DFT results

CaCdSb<sub>2</sub> (Pnma)
functional: HSE
calculated energy band gap: 0.00 eV

CuP<sub>3</sub>Si<sub>2</sub> (Imm2)
functional: HSE06 with spin-orbit coupling
calculated energy band gap: 0.27 eV

Fe<sub>3</sub>Na<sub>8</sub>S<sub>8</sub> (C2)
functional: r²SCAN
calculated energy band gap: 1.18 eV

Ba<sub>13</sub>Cd<sub>4</sub>Ir<sub>2</sub> (Immm)
functional: r²SCAN
calculated energy band gap: 0.00 eV

InI (Cmcm)
functional: DD-RSH-CAM with spin-orbit coupling
calculated energy band gap: 1.40 eV

Cl<sub>2</sub>HgO<sub>4</sub>Si<sub>2</sub> (R-3m)
functional: r²SCAN+rVV10
calculated energy band gap: 3.57 eV

CGaTaTi (R3m)
functional: r²SCAN
calculated energy band gap: 0.00 eV

HgO<sub>3</sub>Ta (P-31m)
functional: HSE
calculated energy band gap: 3.26 eV